First-principles data

PBEsol on HSE06 geometries predicts that a zirconium–tantalum defect pair (Zr<sub>Hf</sub>–Ta<sub>Hf</sub>) in monoclinic HfO<sub>2</sub> (charge -1, spin 1, about C1 symmetry, nucleus: Ta with 7 O at 2.10 to 2.26 Å, part of the defect and with the most spin) (remark: transition-metal guests' couplings missed their lab check; much of the isotropic part may be the PAW potential's error; the PAW potential made test molecules' isotropic parts too large; the orbital term is left out, and may be large; the isotropic part lacks core polarization) has an isotropic hyperfine coupling constant of ¹⁸¹Ta of -232 MHz. HSE06 gives a tantalum interstitial defect in sapphire (Al<sub>2</sub>O<sub>3</sub>) (charge -1, spin 1, about C1 symmetry, nucleus: Ta with 5 O at 2.14 to 2.23 Å and 2 Al at 2.34 Å, part of the defect and with the most spin) (remark: transition-metal guests' couplings missed their lab check; this charge is never the stable one; the ground state is unsure; much of the isotropic part may be the PAW potential's error; the PAW potential made test molecules' isotropic parts too large; the orbital term is left out, and may be large; the isotropic part lacks core polarization; in a test radical the isotropic part was over 25% off the all-electron value) an isotropic hyperfine coupling constant of ¹⁸¹Ta of -191 MHz.